DFT results

When CH2CCH2 adsorbed on Mo(321) is calculated with rev-vdW-DF2, the smallest bond length between C of the adsorbate and Mo of the surface is 2.15 Å, the smallest bond length between H of the adsorbate and Mo of the surface is 2.02 Å, the d_max(C-H) within the adsorbate is 1.16 Å and the longest C–C bond in the adsorbed species is 1.49 Å.